Calculated properties

| crystal | space group | system | functional | result |
|---|---|---|---|---|
| monoclinic La₂Sc₄As₂S | Cm | (001) biaxial strain, ε = -2.4% | HSE06 hybrid DFT | V/N 23.5 A^3/atom |
| rhombohedral C₃I₃As₃ | R-3c | 3 GPa | SOGGA | hole effective mass (harmonic mean over directions) 1.044 m₀ |